First-principles data

Q: What does RPBE ΔSCF on r²SCAN+rVV10 geometries give for a surface Al atom (bonded to 6 Ru and 4 Al, and to Al of the adsorbate; 0.1 Å below the adsorbate-free surface's top heavy atom) beside intact adsorbed Al(NMe2)3 on clean RuAl(110) (adsorbed at a surface density of 1.00 × 10¹⁴ per cm²) (remark: its lab check passed, but had no case like this)?
A: The Al 2p3/2 core-level shift with respect to the substrate line is 0.17 eV.

Q: What does HSE06 ΔSCF on r²SCAN+rVV10 geometries give for a surface Al atom (bonded to 3 O, and to C of the adsorbate; 0.7 Å above the adsorbate-free surface's top heavy atom) beside reacted SiMe3F (split into C2H6FSi (on Al and O) and CH3 (on Al)) on pristine α-Al2O3(0001) (adsorbed at a surface density of 0.73 × 10¹⁴ per cm²) (remark: its lab check passed, but had no case like this; other products may be lower)?
A: The Al 2p3/2 core-level shift with respect to the substrate line is -0.59 eV.

Task: estimate the r²SCAN ΔSCF on r²SCAN+rVV10 geometries result for a surface Al atom (bonded to 3 N, and to Cl of the adsorbate; 0.1 Å below the adsorbate-free surface's top heavy atom) beside intact adsorbed SiMe3Cl on bare AlN(10-10) (coverage 1.08 per nm²) (remark: its lab check passed, but had no case like this; at best metastable, as a reacted form is lower).
Answer: Al 2p3/2 core-level shift with respect to the substrate line 0.70 eV, initial-state component of the Al 2p3/2 binding energy shift with respect to the substrate line 0.60 eV and core-hole screening contribution to the Al 2p3/2 BE shift relative to the substrate signal 0.10 eV